Simulation summary

[r2SCAN] Pt₅Y (P6/mmm, No. 191): reflectance (450 nm) = 59 %, reflectance (550 nm) = 66 %, reflectance (633 nm) = 64 %, reflectance (650 nm) = 64 %
[r2SCAN] Zn₂Ir₄TiMg (P4/mmm, No. 123): reflectance (450 nm) = 54 %, reflectance (550 nm) = 53 %, reflectance (633 nm) = 48 %, reflectance (650 nm) = 48 %
[r2SCAN] AuPdBa₄ (P4/mmm, No. 123): reflectance (450 nm) = 18 %, reflectance (550 nm) = 40 %, reflectance (633 nm) = 60 %, reflectance (650 nm) = 63 %
[r2SCAN] Cu₄TiMg₂Sc (P4/mmm, No. 123): reflectance (450 nm) = 43 %, reflectance (550 nm) = 48 %, reflectance (633 nm) = 51 %, reflectance (650 nm) = 52 %
[r2SCAN] MAX-phase GaZr₂C: reflectance (450 nm) = 46 %, reflectance (550 nm) = 45 %, reflectance (633 nm) = 49 %, reflectance (650 nm) = 50 %
[r2SCAN] IrRhSr (Imma, No. 74): reflectance (450 nm) = 59 %, reflectance (550 nm) = 71 %, reflectance (633 nm) = 71 %, reflectance (650 nm) = 71 %
[r²SCAN+rVV10] PtLaSr (Pmmn, No. 59): reflectance (450 nm) = 35 %, reflectance (550 nm) = 59 %, reflectance (633 nm) = 59 %, reflectance (650 nm) = 59 %
[r2SCAN] Sc₄SiCBi (Cmcm, No. 63): reflectance (450 nm) = 42 %, reflectance (550 nm) = 45 %, reflectance (633 nm) = 44 %, reflectance (650 nm) = 43 %